With DFT (PBEsol), we obtain for BeCN2 (I-4m2) a shear modulus (Hill average) of 35.56 GPa, a Young's modulus (Hill average) of 97.34 GPa, an elastic constant C11 of 212.7 GPa, an elastic constant C12 of 8.84 GPa and an elastic constant C13 of 84.81 GPa.

Calculations on In2Sb (P63/mmc) with r2SCAN meta-GGA (remark: doubtful) yield a density of states within about 0.2 eV of the Fermi level of 0.328 states/eV per atom.

Calculations on Rb$_3$BAs$_2$ (C2/c, monoclinic) (under 4.5 GPa) with evGW@r2SCAN yield a theoretical band gap of 3.15 eV.

Calculations on HfPt2S2Se4 (C2/m) with r2SCAN+D3(BJ) (remark: without LO-TO splitting) yield a top optical phonon of 325 cm⁻¹.

With r2SCAN+D3(BJ), we obtain for Ba$_3$MgO (Pm-3m, cubic) a density of states within about 0.2 eV of the Fermi level of 0.897 states/eV per atom.

Calculations on BiGaO$_3$ (Cm, monoclinic) (under biaxial strain of +2% in the (001) plane, other dimensions fixed) with MACE-MPA-0 (machine-learned potential) yield an energy relative to the unstrained cell of 7.425 meV/atom and a mean in-plane stress, positive in tension of 4.048 GPa.

With DFT (PBEsol), we obtain for Na2SrAsF (P4/mmm) (remark: without LO-TO splitting) a top optical phonon of 299 cm⁻¹.

Calculations on anatase TiO$_2$ (I4$_1$/amd, tetragonal) (+1.5% shear deformation between [100] and [001]) with r2SCAN meta-GGA yield a mean distance to the nearest neighbour of 1.932 Å, a shortest distance from Ti to its first shell of neighbours of 1.931 Å and a longest distance from Ti to its first shell of neighbours of 1.987 Å.

With PET-OMat-S (machine-learned potential), we obtain for Y3Pt2Ga (P4/mmm) (remark: without LO-TO splitting) a top optical phonon of 183 cm⁻¹.

With r2SCAN+D3(BJ)-ATM, we obtain for AgAl (Cmcm, orthorhombic) (remark: doubtful) a mean Fermi velocity of 11.21 10⁵ m/s.

With GFN1-xTB (tight binding), we obtain for Ga$_7$P$_5$As$_2$ (R3m, rhombohedral) a volume of 22.9 Å³ per atom.

Calculations on HfZrMoAu (F-43m, cubic) with HSE06 hybrid DFT yield a volume of 18.8 Å³ per atom.

Calculations on La$_2$PdZnAs$_2$O$_2$ (P-4m2, tetragonal) (ε_[100] = +0.8%, uniaxial) with HSE06 hybrid DFT yield a density of states within about 0.2 eV of the Fermi level of 0.341 states/eV per atom, an energy relative to the unstrained cell of 0.424 meV/atom and a uniaxial stress, positive in tension of 0.851 GPa.

With DFT (PBEsol), we obtain for Zr$_3$NbPd$_4$Ga$_4$ (Cm, monoclinic) a bulk modulus of 152 GPa.

Calculations on Ta$_2$TiRh$_9$ (P-3m1, trigonal) with BEEF-vdW yield an energy of formation of -0.60 eV per atom.

Calculations on Mo$_2$RuNi (Pmmm, orthorhombic) with MACE-MPA-0 (machine-learned potential) (remark: without LO-TO splitting) yield a top optical phonon of 181 cm⁻¹.

Calculations on Y3Zn2Ga (P4/mmm) with HSEsol yield a volume of 22.3 Å³ per atom.

With r2SCAN meta-GGA, we obtain for Sc3Pt2Al (Immm) (remark: without LO-TO splitting) a top optical phonon of 361 cm⁻¹.

With PET-OMat-S (machine-learned potential), we obtain for TiV$_2$Mo (Fm-3m, cubic) a shear modulus (Hill average) of 14.44 GPa, a Young's modulus (Hill average) of 42.07 GPa, an elastic constant C11 of 216.0 GPa, an elastic constant C12 of 136.5 GPa, an elastic constant C44 of 6.15 GPa and a Poisson's ratio (Hill average) of 0.457.

Calculations on Ga3AlN2P2 (P3m1) (-0.75% uniaxial strain along [11-20]) with DFT (PBEsol) yield a lattice constant a of 3.504 Å, a lattice constant c of 11.67 Å, a density of 4.388 g/cm³, a mean distance to the nearest neighbour of 2.046 Å, a shortest distance from P to its first shell of neighbours of 2.253 Å and a longest distance from P to its first shell of neighbours of 2.351 Å.

Calculations on SrCaPtAg (C2, monoclinic) with SevenNet-0 (machine-learned potential) yield a volume of 27.0 Å³ per atom.

With HSE06 hybrid DFT, we obtain for Ca$_2$Cu$_2$PAs (P-6m2, hexagonal) (ε_[1-100] = +0.8%, uniaxial) a theoretical band gap of 0.60 eV.

Calculations on Sn$_3$Ge$_2$Si$_3$ (P3m1, trigonal) with WC yield a density of states within about 0.2 eV of the Fermi level of 0.171 states/eV per atom.

Calculations on Pb$_4$S$_2$SeTe (C2/m, monoclinic) with DFT-LDA yield a volume of 26.9 Å³ per atom.